First-principles data

Task: estimate the r2SCAN result for an In atom (with a share of the trapped electrons; neighbours O at 2.06, 2.15 and 2.23 Å; nearest metal Ga at 2.57 Å; 3.79 Å from the defect) at interstitial H (charge -1; as a hydroxyl; nearest metals Zn at 2.6 Å, Zn at 2.7 Å, Zn at 2.8 Å, In at 2.9 Å and In at 3.3 Å) in melt-quenched amorphous InGaZnO4 (quench rate 270 K/ps) (remark: not checked against measurements; a learned potential made the glass; metals trap two of the electrons, and in HSE06 such forms are almost never as stable as charge +1; includes a lasting rearrangement of the glass; without the cell's charged background, about 0.2 eV higher per unit of positive charge; with the core hole its sign may differ).
Answer: initial-state In 1s binding-energy shift (relative to its element's mean in the defect-free film) 0.17 eV and initial-state In 1s binding-energy shift (relative to the same atom without the defect) 0.22 eV

Q: What does r2SCAN give for an In atom (bonded to 5 O; 3.67 Å from the defect) at interstitial H (charge -1; as a hydroxyl; nearest metals In at 2.9 Å, In at 2.9 Å, In at 2.9 Å, In at 3.0 Å and In at 3.0 Å) in am-In2O3 (remark: not checked against measurements; a learned potential made the glass; it may ionize in a larger cell; metals trap two of the electrons, and in HSE06 such forms are almost never as stable as charge +1; includes a lasting rearrangement of the glass; without the cell's charged background, about 0.2 eV higher per unit of positive charge; with the core hole its sign may differ)?
A: The initial-state In 1s binding-energy shift (relative to its element's mean in the defect-free film) is 0.05 eV and the initial-state In 1s binding-energy shift (relative to the same atom without the defect) is -0.09 eV.